Relaxed structures from a DFT study of a Si vacancy near the interface of SiO2 on Si(111)

They can include metastable forms and reference structures, such as a clean host or a free molecule. Learned potentials proposed many of the starting structures, and made any amorphous part.

A periodic cell (H6O85Si181, charge -3, net moment 1 μB), relaxed in HSE06:
272
Lattice="11.5491 0 0 0 13.3358 0 -0.2515 0.7446 30.4363" pbc="T T T"
Si 9.542 3.689 0.577
Si 7.598 0.26 0.699
Si 11.461 0.347 0.734
Si 9.578 10.325 0.724
Si 5.582 10.404 0.748
Si 3.746 0.478 0.834
Si 1.951 3.486 0.778
Si 0.046 7.005 0.792
Si 3.733 7.037 0.796
Si 5.661 3.683 0.856
Si 7.616 6.931 0.895
Si 1.834 10.558 1.011
Si 7.639 2.536 1.42
Si 7.574 9.234 1.403
Si 11.432 2.558 1.461
Si 1.893 5.766 1.507
Si 9.618 5.874 1.505
Si 9.544 12.54 1.515
Si 5.643 12.597 1.55
Si 5.647 5.901 1.613
Si 3.71 9.272 1.607
Si 11.5 9.252 1.575
Si 3.833 2.57 1.809
Si 1.831 12.826 1.815
Si 0.072 2.223 3.815
Si 7.639 2.52 3.809
Si 7.597 9.133 3.801
Si 1.87 5.766 3.874
Si 5.611 5.828 3.943
Si 9.649 5.778 3.86
Si 11.495 9.309 3.923
Si 5.664 12.517 3.911
Si 9.53 12.475 3.88
Si 3.702 9.345 3.95
Si 3.596 2.244 4.074
Si 1.805 0.258 4.268
Si 5.715 1.41 4.643
Si 9.548 1.383 4.588
Si -0.008 4.526 4.608
Si 7.634 4.754 4.592
Si 1.832 8.052 4.619
Si 5.627 8.104 4.65
Si 9.58 8.061 4.607
Si 7.594 11.349 4.61
Si 0.055 11.633 4.634
Si 3.733 4.567 4.687
Si 3.588 11.68 4.684
Si 1.83 1.138 6.759
Si 5.705 1.33 6.994
Si 9.558 1.333 6.957
Si -0.047 4.63 6.956
Si 3.747 4.647 7.013
Si 7.631 4.681 6.953
Si 1.842 8.017 6.969
Si 5.694 8.022 6.998
Si 9.54 8.001 6.972
Si 7.618 11.33 6.972
Si 3.778 11.366 7.009
Si 11.436 11.358 6.966
Si 1.841 3.407 7.653
Si 5.709 3.56 7.743
Si 9.55 3.558 7.731
Si 11.479 6.873 7.732
Si 1.822 10.246 7.741
Si 3.752 0.238 7.796
Si 7.632 0.221 7.754
Si 11.467 0.215 7.79
Si 3.758 6.887 7.752
Si 7.614 6.894 7.765
Si 5.691 10.239 7.78
Si 9.543 10.221 7.765
Si 1.85 3.506 10.034
Si 5.728 3.563 10.088
Si 9.552 3.568 10.083
Si -0.062 6.888 10.094
Si 3.77 6.887 10.099
Si 7.618 6.901 10.131
Si 1.823 10.213 10.094
Si 5.7 10.236 10.132
Si 9.548 10.227 10.127
Si 7.626 13.543 10.107
Si 11.442 13.55 10.139
Si 3.773 13.574 10.153
Si -0.086 2.447 10.867
Si 7.646 2.431 10.866
Si 3.796 2.482 10.873
Si 1.858 5.737 10.851
Si 5.687 5.77 10.894
Si 9.56 5.791 10.871
Si -0.09 9.096 10.926
Si 3.758 9.114 10.859
Si 7.629 9.128 10.915
Si 1.832 12.428 10.876
Si 9.522 12.44 10.95
Si 5.702 12.454 10.924
Si 7.663 2.426 13.214
Si -0.077 2.455 13.209
Si 3.816 2.515 13.219
Si 1.874 5.763 13.225
Si 9.579 5.799 13.22
Si 3.757 9.114 13.197
Si 1.822 12.407 13.217
Si 5.685 5.762 13.253
Si -0.105 9.091 13.305
Si 7.637 9.132 13.273
Si 9.496 12.449 13.321
Si 5.701 12.455 13.286
Si 1.891 1.335 13.813
Si 7.662 4.658 13.912
Si 5.694 8.007 13.924
Si 5.72 1.373 13.998
Si -0.052 4.666 13.997
Si 1.865 7.983 14.008
Si 3.765 11.316 13.994
Si 11.426 11.331 14.046
Si 9.581 1.352 14.084
Si 9.511 7.976 14.12
Si 3.769 4.696 14.157
Si 7.586 11.32 14.164
Si 1.94 1.318 16.095
Si 7.694 4.63 16.228
Si 5.695 8.012 16.24
Si 5.724 1.389 16.342
Si -0.015 4.678 16.344
Si 3.738 11.309 16.337
Si 1.888 8 16.365
Si 11.372 11.334 16.404
Si 9.617 1.379 16.474
Si 9.477 7.921 16.518
Si 3.775 4.713 16.598
Si 7.542 11.303 16.578
Si 3.81 13.55 16.997
Si 0.083 13.596 17.034
Si 1.825 3.423 17.119
Si 5.799 3.619 17.137
Si 7.45 6.761 17.137
Si -0.032 6.894 17.142
Si 1.767 10.238 17.053
Si 7.622 13.613 17.137
Si 9.619 3.648 17.205
Si 5.556 10.125 17.246
Si 3.859 7.027 17.285
Si 9.483 10.147 17.291
H 3.758 13.574 18.477
O 0.554 13.768 18.627
O 1.545 2.971 18.71
O 6.914 6.447 18.7
O 1.663 10.257 18.694
O 7.452 0.491 18.772
O 6.113 3.863 18.758
O 9.725 3.878 18.855
O 4.143 7.421 18.9
O 5.253 9.827 18.873
O 9.523 9.977 18.954
Si 1.213 1.609 19.515
Si 0.17 6.792 19.467
Si 6.556 5.155 19.633
Si 4.546 8.709 19.832
H 1.202 5.814 19.883
O 10.258 6.244 20.022
O 0.609 8.251 20.096
Si 1.622 9.526 20.116
Si 9.518 4.797 20.177
O 7.965 11.683 20.171
Si 8.035 13.29 20.153
O 2.553 1.082 20.258
O 9.553 13.778 20.345
O 7.927 4.884 20.446
Si 8.898 10.384 20.38
O 3.148 9.168 20.51
O 0.153 1.883 20.704
O 5.326 5.364 20.687
O 5.533 8.495 21.133
O 7.99 9.238 21.061
O 1.119 10.621 21.188
O 7.209 0.547 21.377
Si 10.664 0.877 21.419
O 10.062 10.698 21.438
O 10.125 4.131 21.503
O 4.765 1.412 21.558
Si 3.166 1.469 21.688
O -0.135 12.878 21.925
Si -0.1 11.266 22
O 2.705 2.964 22.119
Si 6.715 9.149 22.051
Si 5.197 5.499 22.292
Si 6.039 0.898 22.387
O 10.046 1.758 22.638
O 1.415 6.875 22.623
O 6.323 10.605 22.64
O 6.64 6.073 22.707
O 3.957 6.438 22.785
O 2.651 13.784 22.843
Si 10.425 3.332 22.853
H 0.656 7.321 22.998
O 5.116 4.096 23.091
O 0.414 3.446 23.238
O 5.608 12.968 23.258
O 6.589 2.003 23.412
O 7.116 8.384 23.443
Si 1.978 3.395 23.506
O 0.052 10.818 23.531
Si 2.566 6.354 23.635
Si 6.06 11.575 23.898
Si 7.032 6.883 24.031
O 9.667 3.99 24.102
O 2.434 4.813 24.055
Si 5.984 3.275 24.176
Si 2.275 0.715 24.404
O 2.34 2.306 24.64
O 8.435 6.315 24.632
O 0.763 13.598 24.677
O 7.219 4.061 24.824
O 4.831 11.079 24.811
O 7.338 11.788 24.881
H 9.872 13.12 24.888
Si 0.741 10.586 24.96
O 2.316 10.905 24.964
Si 8.65 4.75 25.072
O 5.819 6.647 25.097
O 2.386 7.128 25.054
O 0.625 9.023 25.293
O 3.324 13.27 25.348
O 5.013 2.865 25.392
Si 3.562 11.689 25.603
Si 11.121 13.073 25.645
O 0.007 11.548 26.025
Si 1.495 7.949 26.13
Si 7.542 12.03 26.48
O 9.131 4.654 26.606
Si 5.752 6.286 26.686
O 8.943 11.358 26.929
O 7.519 13.595 26.855
Si 5.069 3.268 26.962
O 5.788 4.718 27.042
O 0.361 7.18 27.011
O 10.984 13.971 26.96
O 7.082 6.998 27.204
O 2.508 8.615 27.195
O 3.772 11.485 27.191
O 4.397 6.832 27.336
O 6.36 11.324 27.285
O 3.618 3.351 27.621
O 5.888 2.135 27.745
O 8.44 2.47 27.811
O 10.91 3.134 27.837
O 10.629 9.424 27.785
O 1.567 1.822 27.911
Si 9.416 3.733 27.921
Si 7.287 1.386 27.999
O 4.921 9.272 27.994
Si 5.025 10.878 28.036
Si -0.019 1.655 28.081
O 9.498 7.097 28.136
Si 10.925 7.853 28.125
Si 3.79 8.132 28.064
Si 9.304 10.31 28.112
O 8.068 9.263 28.192
Si 7.992 7.658 28.33
Si 2.673 2.665 28.737
O 9.215 4.482 29.335
O 7.315 0.776 29.48
O 11.141 1.038 29.509
O 9.446 11.098 29.498
O 3.476 1.589 29.639
O 1.974 3.849 29.604
O 0.023 7.738 29.581
O 3.399 7.807 29.573
O 5.064 11.361 29.553
O 7.296 7.304 29.716
H 5.254 4.438 29.808
H 1.589 11.47 29.958

A periodic cell (H12O170Si363, charge +2), relaxed in HSE06:
545
Lattice="11.5491 13.3358 0 -11.5491 13.3358 0 -0.2515 0.7446 30.4363" pbc="T T T"
H 1.865 11.66 0.308
Si -2.051 16.999 0.531
Si -1.957 3.696 0.552
Si -4.002 13.604 0.643
Si 7.661 13.601 0.647
Si -0.55 13.849 0.616
Si -0.101 0.316 0.691
Si 1.96 3.499 0.741
Si -1.968 10.247 0.67
Si 5.586 10.326 0.684
Si -5.953 10.355 0.684
Si 4.235 14.014 0.731
Si 1.969 16.852 0.699
Si 0.021 20.265 0.722
Si 3.761 20.295 0.723
Si -1.969 23.614 0.671
Si 1.846 23.636 0.723
Si 0.084 7.034 0.751
Si 3.704 7.066 0.753
Si -7.78 13.769 0.793
Si -5.911 17.016 0.827
Si 5.738 17 0.807
Si -3.941 20.211 0.848
Si -3.909 6.887 0.856
Si -0.075 2.54 1.448
Si -3.97 9.189 1.372
Si 7.589 9.184 1.363
Si -3.936 15.855 1.401
Si 7.695 15.855 1.407
Si 1.901 5.774 1.494
Si -1.894 5.891 1.494
Si -7.802 9.174 1.524
Si 1.838 10.817 1.547
Si -2.108 12.426 1.53
Si -9.699 12.54 1.45
Si -5.901 12.534 1.523
Si 9.564 12.485 1.488
Si -0.073 15.939 1.459
Si 1.896 19.099 1.485
Si -1.936 19.17 1.491
Si -0.06 22.496 1.495
Si -0.015 9.29 1.587
Si 3.699 9.301 1.627
Si 5.761 12.481 1.558
Si -5.922 19.245 1.593
Si 5.673 19.205 1.593
Si -7.733 15.878 1.767
Si 3.833 15.986 1.786
Si 1.848 12.199 3.659
Si -0.071 2.495 3.824
Si -1.964 5.787 3.846
Si -3.943 9.143 3.772
Si 7.623 9.142 3.766
Si -9.702 12.498 3.82
Si 9.551 12.477 3.842
Si -3.91 15.802 3.79
Si -0.069 15.781 3.825
Si 7.657 15.802 3.795
Si -1.957 19.113 3.843
Si -0.07 22.469 3.843
Si 1.874 5.777 3.859
Si -7.779 9.144 3.868
Si -0.121 9.093 3.916
Si 3.82 9.101 3.948
Si -5.864 12.494 3.874
Si -2.002 12.458 3.882
Si 5.685 12.475 3.911
Si -5.859 19.144 3.921
Si 1.873 19.093 3.851
Si 5.68 19.135 3.92
Si -7.761 15.827 4.053
Si 3.789 15.771 4.059
Si 1.833 14.526 4.497
Si -3.907 4.686 4.605
Si -5.85 8.042 4.641
Si -2.052 8 4.638
Si 1.85 8.003 4.644
Si -3.943 11.345 4.624
Si 7.635 11.345 4.619
Si -7.793 11.374 4.641
Si -2.005 14.691 4.613
Si 9.568 14.701 4.619
Si -3.904 18.02 4.604
Si -0.047 17.999 4.645
Si 1.851 21.339 4.614
Si -2.002 21.359 4.598
Si -0.067 24.7 4.615
Si -0.054 4.692 4.658
Si 3.78 4.72 4.739
Si 5.754 8.019 4.679
Si -0.089 11.311 4.665
Si 3.776 11.32 4.692
Si -9.722 14.696 4.669
Si -5.811 14.699 4.68
Si 5.764 14.687 4.679
Si 3.77 18.024 4.73
Si 1.836 14.61 6.913
Si -3.909 4.693 6.966
Si -0.062 4.692 7.005
Si -5.842 8.036 6.995
Si -2.018 8.017 7
Si 1.852 8.008 6.993
Si 5.725 8.032 7.024
Si -3.925 11.346 6.984
Si -0.084 11.35 7.009
Si 7.634 11.346 6.98
Si -7.783 11.367 7
Si 3.774 11.354 7.038
Si -9.716 14.688 7.023
Si -5.823 14.689 7.023
Si -1.996 14.689 6.977
Si 5.729 14.682 7.024
Si 9.555 14.696 6.979
Si -3.909 18.028 6.965
Si -0.059 18.01 6.991
Si 1.853 21.347 6.967
Si -2.001 21.356 6.97
Si -0.076 24.697 6.972
Si 3.781 4.705 7.063
Si 3.777 18.024 7.052
Si 1.851 16.857 7.732
Si -0.09 0.235 7.792
Si -1.994 3.583 7.76
Si 1.851 3.579 7.799
Si -3.934 6.908 7.79
Si -0.076 6.916 7.777
Si 3.786 6.929 7.796
Si -2.006 10.238 7.785
Si 1.838 10.228 7.775
Si -5.853 10.256 7.78
Si 5.715 10.251 7.794
Si -7.77 13.589 7.79
Si -3.908 13.564 7.776
Si -0.088 13.565 7.781
Si 3.779 13.581 7.783
Si 7.649 13.563 7.776
Si -5.822 16.92 7.771
Si -1.995 16.914 7.753
Si 5.728 16.916 7.766
Si -3.91 20.243 7.789
Si -0.068 20.245 7.754
Si 3.778 20.258 7.776
Si -1.988 23.578 7.769
Si 1.838 23.571 7.752
Si -1.996 3.588 10.107
Si 1.852 3.581 10.142
Si -0.062 6.919 10.133
Si 3.783 6.918 10.137
Si -1.997 10.248 10.147
Si 1.83 10.226 10.124
Si -5.847 10.255 10.135
Si 5.709 10.254 10.146
Si -3.917 13.564 10.125
Si -0.092 13.57 10.141
Si 7.634 13.564 10.126
Si 11.452 13.569 10.147
Si -5.816 16.919 10.113
Si -1.996 16.92 10.102
Si 1.852 16.886 10.095
Si 5.733 16.915 10.109
Si -0.06 20.25 10.113
Si 3.78 20.248 10.12
Si -1.991 23.584 10.134
Si 1.83 23.564 10.105
Si -3.93 6.915 10.151
Si -7.771 13.588 10.155
Si 3.775 13.589 10.15
Si -3.919 20.25 10.15
Si -0.087 2.47 10.889
Si -1.986 5.813 10.893
Si 1.865 5.803 10.922
Si -3.919 9.147 10.924
Si 3.77 9.142 10.889
Si -9.709 12.445 10.883
Si 1.84 12.446 10.885
Si -5.841 12.471 10.934
Si 5.708 12.473 10.932
Si -7.746 15.838 10.893
Si -3.9 15.787 10.888
Si -0.085 15.802 10.882
Si 3.802 15.834 10.886
Si 7.649 15.787 10.888
Si -5.852 19.128 10.919
Si -1.979 19.145 10.889
Si 1.864 19.118 10.885
Si 5.691 19.124 10.915
Si -3.909 22.483 10.924
Si -0.084 22.458 10.942
Si 3.765 22.474 10.876
Si -0.088 9.126 10.957
Si -2.018 12.464 10.958
Si 9.531 12.461 10.961
Si -0.082 2.474 13.229
Si -1.969 5.82 13.238
Si 3.762 9.142 13.225
Si -9.721 12.431 13.226
Si 1.829 12.433 13.228
Si -3.887 15.784 13.234
Si -0.081 15.809 13.224
Si 7.662 15.784 13.234
Si -7.732 15.867 13.238
Si 3.815 15.866 13.232
Si -1.965 19.153 13.233
Si 3.76 22.475 13.213
Si 1.876 5.804 13.28
Si -0.102 9.12 13.331
Si -3.913 9.155 13.283
Si -5.845 12.476 13.298
Si -2.045 12.476 13.331
Si 5.703 12.477 13.298
Si 9.503 12.473 13.334
Si -5.862 19.119 13.275
Si 1.876 19.128 13.253
Si 5.685 19.117 13.272
Si -3.909 22.49 13.282
Si -0.1 22.452 13.318
Si -9.662 14.694 13.834
Si 1.887 14.695 13.835
Si -5.856 8.031 13.942
Si 5.696 8.032 13.948
Si -3.884 18.019 13.93
Si 7.663 18.018 13.932
Si -0.055 4.691 14.023
Si -7.783 11.345 14.016
Si 3.767 11.349 14.021
Si -5.832 14.728 14.021
Si 5.716 14.729 14.019
Si -0.052 18.025 14.016
Si 1.866 21.349 14.035
Si -2.039 8.001 14.136
Si 1.866 8.023 14.055
Si -0.12 11.362 14.065
Si -1.974 14.712 14.11
Si 9.574 14.71 14.111
Si -2.035 21.335 14.129
Si -0.119 24.693 14.064
Si -3.96 11.346 14.182
Si 7.589 11.344 14.183
Si -7.779 18.053 14.187
Si 3.767 18.051 14.178
Si -9.622 14.674 16.116
Si 1.927 14.676 16.116
Si -3.862 17.986 16.241
Si 7.689 17.986 16.244
Si -5.86 8.034 16.256
Si 5.691 8.035 16.262
Si -0.022 4.705 16.367
Si 1.877 8.029 16.406
Si -7.815 11.335 16.36
Si 3.733 11.338 16.365
Si -0.18 11.359 16.421
Si -5.837 14.742 16.364
Si 5.712 14.742 16.361
Si -0.021 18.04 16.361
Si 1.878 21.36 16.389
Si -0.18 24.689 16.421
Si -2.075 7.94 16.53
Si -1.944 14.738 16.5
Si 9.604 14.737 16.501
Si -2.073 21.272 16.523
Si -4.007 11.328 16.601
Si 7.543 11.326 16.602
Si -7.78 18.066 16.63
Si 3.768 18.065 16.622
Si -7.753 13.575 17.02
Si 3.797 13.578 17.021
Si 1.815 3.445 17.143
Si -4.102 6.783 17.148
Si 1.761 10.27 17.086
Si -11.48 13.616 17.055
Si 0.07 13.62 17.057
Si 1.815 16.782 17.141
Si -4.099 20.118 17.149
Si 1.763 23.6 17.079
Si -1.934 3.673 17.23
Si -0.04 6.919 17.169
Si -3.938 13.639 17.162
Si 7.61 13.638 17.16
Si -5.751 16.973 17.155
Si -1.935 17.011 17.224
Si 5.796 16.974 17.15
Si -0.037 20.254 17.16
Si 3.853 7.05 17.307
Si -5.995 10.149 17.263
Si -2.064 10.163 17.3
Si 5.554 10.152 17.266
Si 3.851 20.384 17.298
Si -2.065 23.49 17.302
H -7.811 13.607 18.499
H 3.74 13.614 18.5
O -11.002 13.79 18.632
O 0.55 13.795 18.635
O 1.522 2.991 18.718
O -4.642 6.464 18.697
O 1.64 10.306 18.716
O 1.524 16.331 18.718
O -4.634 19.798 18.699
O 1.651 23.626 18.709
O -4.116 13.866 18.785
O 7.428 13.862 18.783
O -5.411 17.213 18.76
O 6.129 17.214 18.757
O -1.823 3.909 18.867
O 4.14 7.449 18.907
O -6.305 9.846 18.875
O 5.24 9.854 18.878
O -2.009 9.964 18.947
O -1.825 17.251 18.86
O 4.133 20.781 18.899
O -2.013 23.272 18.947
Si 0.167 6.822 19.5
Si -10.352 14.966 19.537
Si 1.201 14.971 19.538
Si 0.17 20.156 19.492
Si -4.986 18.508 19.645
Si 6.558 18.509 19.641
Si -7.011 8.728 19.844
Si 4.535 8.737 19.848
H 1.211 5.845 19.883
H 1.206 19.171 19.874
O -1.293 6.27 20.036
O -1.296 19.614 20.025
O 0.6 8.287 20.102
Si 1.609 9.564 20.14
O -3.573 11.687 20.093
O 7.983 11.673 20.071
Si 8.027 13.278 20.146
O 0.608 21.616 20.101
Si 1.617 22.893 20.137
Si -2.029 4.822 20.2
Si -3.52 13.293 20.153
Si -2.027 18.164 20.193
O -2.009 13.803 20.344
O 9.534 13.795 20.344
O -9.008 14.436 20.256
O 2.549 14.444 20.257
Si -2.651 10.392 20.366
Si -2.648 23.716 20.365
O -3.621 4.909 20.451
O 3.136 9.199 20.511
O -3.617 18.246 20.459
O 3.144 22.529 20.513
O 0.127 1.902 20.709
O 0.137 15.24 20.716
O -6.232 18.714 20.671
O 5.314 18.714 20.671
O -3.567 9.253 21.04
O -6.017 8.497 21.126
O 5.524 8.517 21.135
O -3.569 22.59 21.059
O 1.112 10.653 21.213
O 1.116 23.983 21.207
O -1.5 10.726 21.427
O -4.351 13.821 21.396
O 7.185 13.782 21.391
Si -0.907 14.237 21.431
Si 10.639 14.228 21.427
O -1.495 24.057 21.419
O -1.421 4.157 21.52
O -6.786 14.738 21.542
O -1.402 17.5 21.506
O 4.766 14.742 21.553
Si -8.383 14.808 21.688
Si 3.169 14.814 21.691
O -0.158 12.905 21.942
O -0.153 26.235 21.931
Si -4.836 9.163 22.037
Si 6.704 9.18 22.049
Si -0.122 11.294 22.008
Si -0.116 24.625 22.004
O -8.836 16.303 22.126
O 2.713 16.306 22.134
Si -6.366 18.85 22.276
Si 5.193 18.851 22.277
Si -5.522 14.222 22.385
Si 6.036 14.224 22.386
O 1.386 6.847 22.603
O -5.243 10.622 22.61
O 6.308 10.645 22.617
O -1.524 15.126 22.644
O 10.021 15.112 22.643
O 1.397 20.162 22.587
O -4.908 6.089 22.68
O -4.927 19.437 22.69
O 3.934 6.444 22.756
O -8.901 13.784 22.839
O 2.645 13.789 22.84
O 3.949 19.781 22.765
Si -1.119 3.34 22.861
Si -1.116 16.692 22.855
H 0.597 7.238 22.977
H 0.611 20.568 22.95
O -6.438 17.446 23.075
O 5.121 17.447 23.077
O 0.42 3.433 23.243
O -5.968 12.982 23.288
O 5.584 13.007 23.318
O 6.633 15.362 23.35
O 0.419 16.784 23.255
O -4.429 8.405 23.43
O -4.955 15.346 23.382
O -4.459 21.756 23.448
Si 1.984 3.395 23.512
O 0.011 10.839 23.541
Si 1.984 16.737 23.519
O 0.013 24.173 23.537
Si 2.549 6.348 23.61
Si 2.557 19.685 23.608
Si -5.513 11.572 23.879
Si 6.04 11.588 23.893
Si -4.508 6.899 23.999
Si -4.543 20.248 24.013
O -1.863 4.001 24.12
O 2.436 4.815 24.065
Si -5.564 16.615 24.14
Si 6.011 16.613 24.126
O -1.871 17.369 24.1
O 2.449 18.152 24.075
Si -9.278 14.052 24.396
Si 2.264 14.055 24.394
O -3.113 6.329 24.621
O -9.201 15.64 24.648
O -3.146 19.679 24.635
O -10.795 13.61 24.671
O 0.745 13.615 24.67
O 2.338 15.642 24.656
O -6.728 11.062 24.805
O 4.822 11.072 24.815
O -4.337 17.403 24.805
O 7.221 17.405 24.818
O -4.223 11.764 24.86
O 7.327 11.773 24.877
H -1.703 13.107 24.874
H 9.856 13.118 24.884
O 2.384 7.144 25.025
Si 0.72 10.579 24.95
O 2.298 10.885 24.951
Si -2.918 18.112 25.04
O 2.375 20.49 25.013
Si 0.717 23.925 24.952
O 2.297 24.22 24.95
Si -2.899 4.765 25.055
O -5.767 19.996 25.071
O 5.826 19.985 25.064
O 0.588 9.02 25.293
O -8.245 13.256 25.349
O 5.046 16.155 25.343
O 0.581 22.366 25.301
O 3.291 13.262 25.354
O -6.522 16.191 25.37
Si -8.007 11.674 25.576
Si 3.539 11.68 25.579
Si -0.443 13.057 25.608
Si -0.435 26.409 25.625
O 0.004 11.55 26.029
O 0.004 24.892 26.033
Si 1.487 7.947 26.095
Si 1.473 21.281 26.088
Si -4.025 11.997 26.448
Si 7.545 12.015 26.46
O -2.447 4.664 26.609
O -2.455 17.99 26.592
Si -5.827 19.631 26.649
Si 5.746 19.607 26.636
O -4.05 13.564 26.841
O 7.557 13.584 26.846
O -2.619 11.341 26.917
O 8.935 11.319 26.91
O -0.586 13.956 26.944
Si -6.464 16.612 26.924
Si 5.088 16.575 26.894
O 0.372 7.157 26.995
O 10.972 13.971 26.952
O 5.755 18.04 27.02
O -5.765 18.068 27.029
O 0.347 20.479 26.963
O -4.477 6.97 27.195
O 2.488 8.623 27.176
O -7.793 11.461 27.172
O 3.753 11.478 27.177
O -4.51 20.371 27.176
O 2.473 21.927 27.189
O 4.37 6.819 27.332
O -5.189 11.277 27.272
O 6.366 11.344 27.31
O 4.388 20.156 27.279
O 3.617 16.606 27.556
O -7.915 16.672 27.601
O -5.619 15.51 27.741
O 5.907 15.47 27.733
O -0.615 3.158 27.8
O -0.921 9.404 27.763
O -3.038 15.745 27.816
O -0.605 16.499 27.793
O -0.92 22.724 27.801
Si -2.115 3.742 27.893
O -9.981 15.128 27.946
O 8.468 15.8 27.86
Si -2.128 17.06 27.864
Si -0.028 1.668 28.042
Si 3.772 8.135 28.023
O -6.662 9.25 28.041
O 4.919 9.263 27.982
Si -6.541 10.854 27.999
Si 5.011 10.869 27.993
Si -4.25 14.71 27.953
Si 7.308 14.717 27.963
Si -0.056 15.001 28.015
O 1.546 15.062 28.019
Si 3.767 21.433 28.017
O -2.043 7.075 28.134
Si -0.618 7.833 28.086
Si -2.246 10.282 28.072
O -2.077 20.401 28.093
Si -0.64 21.138 28.068
Si -2.24 23.623 28.089
O -3.478 9.238 28.214
Si -3.553 7.628 28.3
Si -3.573 20.979 28.295
O -3.48 22.588 28.252
Si -8.859 15.996 28.705
Si 2.687 15.975 28.681
O -2.286 4.478 29.335
O -2.312 17.774 29.316
O -0.464 1.097 29.491
O -2.073 11.075 29.473
O 5.017 11.343 29.534
O -6.483 11.373 29.521
O -4.228 14.102 29.455
O 7.294 14.099 29.462
O -0.548 14.436 29.482
O 0.008 20.959 29.533
O 3.388 21.025 29.525
O -2.082 24.446 29.468
O 1.997 3.845 29.592
O 0.033 7.739 29.558
O 3.382 7.829 29.552
O -8.034 14.943 29.634
O 3.537 14.916 29.629
O 2.025 17.165 29.568
O -4.241 7.254 29.698
O -4.25 20.573 29.69
H 1.61 24.335 29.669
H 5.274 17.707 29.771
H -6.305 17.75 29.783
